Computed values

According to r²SCAN, ZnGeP2 (space group Pna21) has a density of 4.16 g/cm³, an energy above competing phases of 10 meV/atom and a cohesive energy of 3.31 eV/atom. Measurements on ZnGeP2 (chalcopyrite, I-42d) find a density of 4.152 g/cm³ (X-ray).

According to r²SCAN, SbSeTa4 (space group Cmmm, no. 65) has a density of 11.37 g/cm³, a cohesive energy of 6.47 eV/atom and a states at Fermi level of 0.352 per eV per atom.

At the r²SCAN level, Ba9O27W7 (space group R-3m, no. 166) shows a density of 8.22 g/cm³ and a states at Fermi level of 0.055 per eV per atom.

According to r²SCAN, CsScReIr4As2 (space group P4/mmm) has a density of 11.70 g/cm³, an energy above competing phases of 198 meV/atom, a cohesive energy of 5.61 eV/atom and a states at Fermi level of 0.40 per eV per atom.

At the r²SCAN level, BBe4C3NSi3 (space group P3m1, no. 156) shows a density of 2.89 g/cm³, an energy above competing phases of 64 meV/atom and a cohesive energy of 5.62 eV/atom.

At the vdW-DF3-opt2 level, ClSSc (space group Pmmn, no. 59) shows a density of 2.75 g/cm³.

At the r2SCAN+D4 level, GaAl2Se3 (space group P-3) shows a density of 3.97 g/cm³ and an energy above competing phases of 48 meV/atom.

According to r²SCAN, Co3NiSi10 (space group P-3m1, no. 164) has a density of 4.55 g/cm³, an energy above competing phases of 50 meV/atom, a cohesive energy of 4.99 eV/atom and a states at Fermi level of 0.27 per eV per atom.

At the r2SCANh level, AcBa14Bi7In6O42 (space group R-3, no. 148) shows a density of 7.68 g/cm³ and an energy above competing phases of 8 meV/atom.

According to r²SCAN, C3Nb2Sc (space group P-3m1, no. 164) has a density of 6.37 g/cm³, an energy above competing phases of 7 meV/atom, a cohesive energy of 7.35 eV/atom and a states at Fermi level of 0.27 per eV per atom.

At the r2SCAN+rVV10 level, In2Sn7Te10 (space group P4/mmm, no. 123) shows a density of 6.43 g/cm³, a cohesive energy of 3.12 eV/atom and a states at Fermi level of 0.475 per eV per atom.

According to r²SCAN, Ag7F48FeSrV7 (space group C2/m, no. 12) has a density of 3.78 g/cm³, an energy above competing phases of 29 meV/atom and a cohesive energy of 4.18 eV/atom.